CCSD(T)//ωB97X-D3(BJ) gives dissociative electron attachment to gas-phase CI$_{4}$ yielding CI$_{3}$⁻ + I (remark: not checked against measurements) a thermochemical threshold energy at 0 K of -0.92 eV.
PBE0-D3(BJ)//ωB97X-D3(BJ) gives the gas-phase dissociative ionization e⁻ + ZnEt(OtBu) → ZnEt + OtBu⁺ (rearranged) + 2 e⁻ (remark: not checked against measurements) a thermochemical threshold energy at 0 K of 9.50 eV.
ωB97M-V//ωB97X-D3(BJ) predicts that the gas-phase dissociative ionization e⁻ + SnH3Me → SnH2Me + H⁺ + 2 e⁻ (remark: not checked against measurements) has a thermochemical threshold energy at 0 K of 16.68 eV.
CCSD(T)//ωB97X-D3(BJ) gives the gas-phase DEA channel Sn(SH) + e⁻ → Sn⁻ + SH (remark: not checked against measurements) a thermochemical threshold energy at 0 K of 1.70 eV.
CCSD(T)//ωB97X-D3(BJ) gives the process ZnH(CF$_{3}$)(g) + e⁻ → Zn(CF$_{3}$)(g) + H⁺(g) + 2e⁻ (remark: not checked against measurements) a thermochemical threshold energy at 0 K of 17.00 eV.
ωB97M-V//ωB97X-D3(BJ) predicts that e + RhCl(OH) → Cl + Rh(OH)+ + 2e (dissociative ionization, gas phase) (remark: not checked against measurements; a ground state's spin is unsure) has a thermochemical threshold energy at 0 K of 11.85 eV.
B2GP-PLYP-D3(BJ)//ωB97X-D3(BJ) gives the gas-phase dissociative ionization e⁻ + GaMe2(CH2SiMe3) → GaMe(CH2SiMe3)⁺ + CH3 + 2 e⁻ (remark: not checked against measurements) a thermochemical threshold energy at 0 K of 8.76 eV.
r²SCAN-D4//ωB97X-D3(BJ) predicts that the gas-phase ion-pair formation e⁻ + SiMeCl3 → SiMeCl2⁺ + Cl⁻ + e⁻ (remark: not checked against measurements) has a thermochemical threshold energy at 0 K of 8.47 eV.
r²SCAN-D4//ωB97X-D3(BJ) gives the polar dissociation of an isolated YCl$_{2}$(SH) molecule to YCl(SH)⁺ and Cl⁻ by electron impact (remark: not checked against measurements) a thermochemical threshold energy at 0 K of 8.10 eV.
B2GP-PLYP-D3(BJ)//ωB97X-D3(BJ) gives the gas-phase dissociative electron attachment e⁻ + GeCl2(NH3) → GeCl2⁻ + NH3 (remark: not checked against measurements) a thermochemical threshold energy at 0 K of -0.57 eV.
CCSD(T)//ωB97X-D3(BJ) gives the gas-phase ion-pair formation e⁻ + ZrCl3(OMe) → ZrCl3⁻ + OCH3⁺ (rearranged) + e⁻ (remark: not checked against measurements; a ground state's spin is unsure) a thermochemical threshold energy at 0 K of 10.81 eV.
ωB97M-V//ωB97X-D3(BJ) gives the gas-phase ion-pair formation e⁻ + Ru(CO)4(CNMe) → Ru(CO)3(CNMe)⁻ + CO⁺ + e⁻ (CNMe: methyl isocyanide) (remark: not checked against measurements; far from the other functionals) a thermochemical threshold energy at 0 K of 14.41 eV.
CCSD(T)//ωB97X-D3(BJ) gives the gas-phase dissociative ionization e⁻ + CF3CF=CHF → CHF=CF + CF3⁺ + 2 e⁻ (parent molecule: (Z)-1,2,3,3,3-pentafluoropropene) a thermochemical threshold energy at 0 K of 13.76 eV.
B2GP-PLYP-D3(BJ)//ωB97X-D3(BJ) predicts that H⁻ production by DEA to gas-phase MoO$_{2}$H with MoO$_{2}$ as the neutral fragment (remark: not checked against measurements) has a thermochemical threshold energy at 0 K of 2.51 eV.
PBE0-D3(BJ)//ωB97X-D3(BJ) predicts that the gas-phase dissociative electron attachment e⁻ + Te(OH)(OMe) → Te(OH) + OCH3⁻ (remark: not checked against measurements) has a thermochemical threshold energy at 0 K of 0.83 eV.
r²SCAN-D4//ωB97X-D3(BJ) predicts that the gas-phase dissociative ionization e⁻ + InCl(NEtMe) → In(NEtMe) + Cl⁺ + 2 e⁻ (remark: not checked against measurements) has a thermochemical threshold energy at 0 K of 15.67 eV.